We ran PBEsol ΔSCF on HSE06 geometries on an O atom (bonded to 2 Al at 1.70 to 1.77 Å with an angle of 133°; 2.2 Å from the defect's centre; 2.2 Å into the amorphous Al2O3 from the interface) at an O vacancy (charge 0; 0.4 Å into the amorphous Al2O3 from the interface) in a stack of amorphous Al2O3 on an amorphous InGaZnO4 substrate (remark: atoms' shifts narrowly missed their lab check; one small model of the interface; includes a wider rearrangement of the stack; the band offset between the layers probably has the wrong sign; not converged with the cell's size) and found that its O 1s core-electron binding energy shift (ΔCEBE), zeroed at the interior average of the amorphous InGaZnO4 film without the defect is -0.39 eV and its initial-state component of the O 1s binding-energy shift, referenced to the average peak position inside the pristine a-InGaZnO4 is -1.27 eV.
When the point defect Ti_i in monoclinic HfO2 (space group P2_1/c) (net charge +4 e) is calculated with r2SCAN, the QTAIM charge of a single O atom 1.8 Å away from the defect centre is -1.23 e, the 3-atom average of the O net atomic charge (Bader) at 1.9 Å from the defect center is -1.27 e, the QTAIM charge of a single O atom 2.0 Å away from the defect centre is -1.29 e, the QTAIM charge of a single Hf atom 2.6 Å away from the defect centre is 2.54 e, the QTAIM charge of a single Hf atom 2.8 Å away from the defect centre is 2.60 e and the QTAIM charge of a single O atom 2.9 Å away from the defect centre is -1.36 e.
We ran HSE06 on interstitial Ti in cubic BAs (space group F-43m) (remark: a lower state may be missing; less sure for a partly filled d or f shell; a charge may not be stable; this method missed its lab check) and found that its ε(2+/+) − E_v is 0.26 eV and its E_c − ε(2+/+) is 1.57 eV.
When the gas-phase reaction Mo(OtBu)6 + H2O → Mo(OH)(OtBu)5 + tBuOH is calculated with ωB97M(2)//PBE0-D3(BJ) (remark: not checked against measurements; the barrier from the reactants' complex may be much higher), the ΔH‡ (298 K), one step, relative to separated reactants is 148.3 kJ mol⁻¹.
We ran r2SCAN + Landauer transport on the C11b MoSi2(110) / 4 atomic planes of rock-salt TiN(001) / C11b MoSi2(110) junction (stack listed bottom to top, 6:12:6 surface unit cells, maximum strain 2.5%, twist between close-packed rows of successive crystals 3° then 3°) (remark: this method missed its lab check on sharp joins of pure metals; an idealized interface; sensitive to the cell, as the crystal has few channels) and found that its RA is 13.2 fΩ m², its average probability of electron reflection is 59.3 % and its areal Landauer conductance is 0.04501 ×10¹⁵ S/m².
We ran HSE06 ΔSCF on r2SCAN+rVV10 geometries on a C atom (bonded to H and 2 C; C-C 1.39 Å; the higher in binding energy of 2 such; one of 2 alike) of gaseous benzenethiol (PhSH) (isolated molecule) and found that its C 1s BE (vs. E_vac, one-point calibration to experiment) is 290.42 eV and its XPS chemical shift of C 1s vs. C bonded to 4 H in CH4(g) is -0.42 eV.
When a surface Ta atom (bonded to 5 N, and to N of the adsorbate; 0.5 Å below the adsorbate-free surface's top heavy atom; one of 2 alike) beside intact adsorbed NH2 on adsorbate-free cubic-phase TaN(100) with structural distortion (adsorbed at an areal density of 0.65/nm²) is calculated with r2SCAN on r2SCAN+rVV10 geometries (remark: the thin slab distorts; the surface is metastable, as it has a lower form), the ground-state Bader charge of Ta is 1.86 e and the Ta Bader charge (core-hole state, incl. hole charge) is 1.38 e.
We ran r2SCAN on gallium- and scandium-doped Pca2_1 ZrO2 with the two dopants on 3.12% and 3.12% of the cation sites respectively and 1.56% of the O sites vacant for charge compensation (zero stress, single Zr30GaScO63 SQS, homogeneous polarization switching via the tetragonal phase) (remark: not checked against measurements) and found that its polarisation switching barrier is 36.4 meV per formula unit, its energy of the polarization-reversed state with respect to the starting state, for a fixed dopant arrangement is 30.3 meV per formula unit and its c-axis spontaneous polarization, half the polarization change on switching is 44.7 μC cm⁻².
We ran r2SCAN ΔSCF on a nearest-neighbor C_O–N_O pair in monoclinic Ga2O3 (charge -1, on the O site with 3 Ga at 1.84 to 1.94 Å, atom: C with 1 N at 1.56 Å and 3 Ga at 1.93 to 1.97 Å, part of the defect) (remark: such values missed their lab check; less sure, as charge may have moved towards the hole) and found that its C 1s core-level shift with respect to the carbon interstitial in the +4 charge state is -9.44 eV and its C 1s XPS shift due to final-state effects (referenced to interstitial carbon in the +4 charge state) is -1.04 eV.
We ran HSE06 on Cr on Si's site in 4H-SiC (space group P63mc) (4H polytype, charge -2, spin 2, on the quasi-cubic site of Si, about C3v symmetry, nucleus: C with 3 Si at 1.83 Å and 1 Cr at 2.05 Å, 2.05 Å from the atom with the most spin) and found that its carbon-13 contact hyperfine coupling is -12.3 MHz, its ¹³C anisotropic hyperfine parameter b (A∥ = a + 2b) is -0.09 MHz, its site spin magnetisation (Voronoi-cell integration) is 0.000 electrons, its s contribution to the site's PAW-sphere spin magnetisation is -0.008 electrons and its site-projected net spin of p character (PAW sphere) is -0.033 electrons.
When the aqueous cleavage of the Si-H bond of Si(SiH3)(NH2)(OH)-H (a cluster model of silicon with nitrogen) by OH⁻ (3 further explicit waters, etchant at 1 mol/L, associative path) is calculated with ωB97M-V/C-PCM//B3LYP-D4 (remark: this method missed its lab check), the G_rel of the reactant complex (RC) at 25 °C, with the infinitely separated reactants set to zero is -4.7 kJ mol⁻¹, the ΔG‡(TS1) vs. separated reactants (Si–O formation + H transfer, 25 °C) is 37.7 kJ mol⁻¹, the ΔG(separated reactants → intermediate adduct) at 25 °C is 13.0 kJ mol⁻¹, the free energy of the second transition state (Si–H bond breaking with 2 hydrogen transfers) with respect to the isolated reactants at 25 °C is 30.6 kJ mol⁻¹ and the free energy of the product complex with respect to the isolated reactants at 25 °C is -86.9 kJ mol⁻¹.
When the point defect Fe_Sn in rutile SnO2 (space group P4_2/mnm) (charge 0, spin 2, about D2h symmetry, nucleus: Sn with 6 O at 2.05 to 2.12 Å, 3.7 Å from the atom with the most spin, mean of 4 alike) is calculated with DD-PBE0 on HSE06 geometries, the site spin magnetisation (Voronoi-cell integration) is 0.003 electrons.